Simulation summary

* BiCsO₈S₂ (R-3): r²SCAN shifted to the HSE06 gap + spin-orbit coupling direct optical absorption onset E_onset at 1 μm⁻¹ 4.69 eV, computed energy difference ΔE (absorption onset minus band gap) 0.02 eV, direct optical absorption onset E_onset at 10 μm⁻¹ 4.69 eV, optical absorption coefficient for vertical transitions at a wavelength of 589 nm 0.00 per μm, ideal PCE at 0.5 μm absorber thickness (direct transitions only) 0.0 %
* CaMgMo2O8 (I-4m2): DFT-r2SCAN cell volume per atom 14 A^3/atom
* Al₃Ga₂Sc (C2/c): DFT-r2SCAN per-atom electron population of the occupied Al(3p) states 2.0, centroid of the occupied Al 3p PDOS (E_F = 0) -4.15 eV
* Zr5TaGe4 (P4/m): DFT-r2SCAN unscreened free-electron (Drude) plasma energy 3.50 eV, ħω of the lowest plasmon 17.96 eV, total solar absorptance of an opaque surface 49 %, VLT (10 nm film) 27 %, width of the hyperbolic frequency range 0.00 eV, absorptive part ε_2 of the interband dielectric function averaged from 800 to 2500 nm 27